DFT results

Compound & Space group & Case & Theory & Remark & Result \\
\hline
W2CoAl5 & P4/mmm & +1.5% uniaxial deformation along [100], cell otherwise fixed & PW91 & - & density of states within about 0.2 eV of the Fermi energy 0.419 states/eV per atom; spin polarization near the Fermi level -53.84 %; largest atomic spin magnetic moment 1.263 μ_B; E(ε) − E(0) 2.594 meV/atom; applied uniaxial stress (σ > 0 for tension) 3.628 GPa \\
TaTiRu3Co3 & P4mm & (001) in-plane biaxial strain of -1% & SCAN & - & density of states within about 0.2 eV of the Fermi energy 1.095 states/eV per atom \\
hcp Y & - & +1.5% uniaxial deformation along [11-20], cell otherwise fixed & DFT (LDA) & - & density of states within about 0.2 eV of the Fermi energy 1.900 states/eV per atom; Fermi velocity averaged over the Fermi surface 2.636 10⁵ m/s; E(ε) − E(0) 1.643 meV/atom; applied uniaxial stress (σ > 0 for tension) 1.149 GPa \\
Mn3Ni3Ge2 & R-3m & - & r2SCAN+rVV10 & - & density of states within about 0.2 eV of the Fermi energy 0.576 states/eV per atom; spin polarization near the Fermi level -1.65 %; largest atomic spin magnetic moment 2.979 μ_B \\
Ba2BiTaO6 & P4/mmm & under an applied pressure of 16 GPa & DFT-PBE & - & density of states within about 0.2 eV of the Fermi energy 0.112 states/eV per atom \\
CoNiSi & P3m1 & - & DFT-PBE & - & density of states within about 0.2 eV of the Fermi energy 0.728 states/eV per atom \\
TaP & P-6m2 & - & rSCAN & - & density of states within about 0.2 eV of the Fermi energy 0.152 states/eV per atom; Fermi velocity averaged over the Fermi surface 4.277 10⁵ m/s \\
Ag2NiGe & P3m1 & at 5 GPa & DFT-r2SCAN & doubtful: the k-mesh, or the interpolation on it, may be too coarse & density of states within about 0.2 eV of the Fermi energy 0.316 states/eV per atom; Fermi velocity averaged over the Fermi surface 6.191 10⁵ m/s \\